Al3CrS6 (R3) was studied in HSE06, where its calculated least direct gap equals 2.99 eV. NaLiTlBi (P4/nmm) was studied in HSE06, where its calculated least direct gap equals 0.47 eV. GaSiPN4 (R3) was studied in HSE06, where its calculated least direct gap equals 5.90 eV. Within HSE06, Ca5Ga6O14 (Cmc21) is found to have a calculated least direct gap of 4.91 eV and a calculated band gap with spin-orbit coupling of 4.91 eV. Within HSE06, KAl2GeAs (P2/m) is found to have a calculated least direct gap of 0.90 eV. CuSeCl5 (C2) was studied in r2SCAN+U+rVV10, where its calculated least direct gap equals 0.85 eV. Within r2SCAN+U, LiCuO2 (P21/c) is found to have a calculated least direct gap of 1.04 eV. CsLu4Ga3Sn2O15 (P3) was studied in r2SCANh, where its calculated least direct gap equals 4.27 eV, its density equals 6.67 g/cm³ and its energy above competing phases equals 85 meV/atom. Within HSE06, KNaLi2Mg2Si2S8 (Pca21) is found to have a calculated least direct gap of 4.77 eV. cubic silver oxide was studied in HSE06, where its calculated least direct gap equals 1.17 eV and its calculated band gap with spin-orbit coupling equals 1.01 eV. Experimentally, it has a band gap of 1.2 eV (approximate value) and a band gap of 1.4 eV. Cu2MgO4 (Fd-3m) was studied in r2SCAN+U, where its calculated least direct gap equals 1.47 eV. Within HSE06, BaSnV2O7 (Pc) is found to have a calculated least direct gap of 3.33 eV. Co2Al4O9 (P-3c1) was studied in r²SCAN, where its calculated least direct gap equals 2.39 eV. Within HSE06, Zn2In3GaO8 (R-3m) is found to have a calculated least direct gap of 3.15 eV, a density of 6.59 g/cm³ and an energy above competing phases of 47 meV/atom. CaTa3ON5 (P1) was studied in HSE06, where its calculated least direct gap equals 3.09 eV, its calculated band gap with spin-orbit coupling equals 2.95 eV, its density equals 9.16 g/cm³ and its energy above competing phases equals 70 meV/atom. Within HSE06, ScSbS3 (R3m) is found to have a calculated least direct gap of 1.70 eV.